First-principles data

In<sub>8</sub>TeS<sub>2</sub>Se<sub>5</sub> (space group Pm, No. 6) was studied in DFT (LDA), where its hole effective mass m<sub>h</sub>* harmonically averaged over directions equals 0.133 m_e.